DFT results

[r²SCAN] amorphous InGaZnO4, O atom (bonded to 3 Ga; 3.33 Å from the defect) at an O vacancy (charge +2; the missing O was bonded to 2 In and 1 Zn; nearest metals Zn at 2.0 Å, In at 2.1 Å, In at 2.3 Å, Zn at 2.7 Å and Zn at 3.1 Å) (remark: such values missed their lab check; a learned potential made the glass): C_Q(¹⁷O) = 4.58 MHz, quadrupolar asymmetry parameter η_Q = 0.40